ordered In₀.₆Ga₀.₄P₀.₄Sb₀.₆ (space group C2) by DFT-HSE06 → computed largest spacing between adjacent energy levels near the Fermi level 0.809 eV, computed E_LUMO − E_HOMO 0.809 eV
Y₆CSe₅ (space group C2/m), neutral Se self-interstitial (Seᵢ), relative to the pure elements, supercell of 36 atoms by r2SCAN+SOC (remark: doubtful: it includes the strain energy of another functional's geometry) → formation energy E_f 1.12 eV